Calculated properties

| compound | case | functional | remark | log10 of the bimolecular rate constant in cm³/(molecule·s) at 100 °C (high-pressure limit) | log10 of the bimolecular rate constant in cm³/(molecule·s) at 200 °C (high-pressure limit) | log10 of the bimolecular rate constant in cm³/(molecule·s) at 300 °C (high-pressure limit) | log10 of the bimolecular rate constant in cm³/(molecule·s) at 400 °C (high-pressure limit) |
|---|---|---|---|---|---|---|---|
| gas-phase reaction Zr(N(CH3)2)4 + cyclo[OSiH2OSiH2] → Zr(OSiH2OSiH2N(CH3)2)(N(CH3)2)3 | second reactant: a molecular model of a siloxane ring of two Si; surface modeled: silica | transition-state theory with Eckart tunneling on r2SCAN-D4//ωB97X-D3(BJ) | not checked against measurements; in ωB97M-V at 300 °C it's limited by collisions, so only an upper bound; overstated, as the saddle lies below the reactants | -9.6 | -9.5 | -9.5 | -9.4 |
| the gas-phase reaction Si(CH3)2(N(CH3)2)2 + SiH(NH2)3 → SiH(CH3)2(N(CH3)2) + Si(NH2)3(N(CH3)2) | second reactant: a molecular model of a hydride on nitride; surface modeled: silicon nitride | transition-state theory with Eckart tunneling on PW6B95-D3(BJ)//ωB97X-D3(BJ) | not checked against measurements | -29.6 | -27.0 | -25.2 | -24.0 |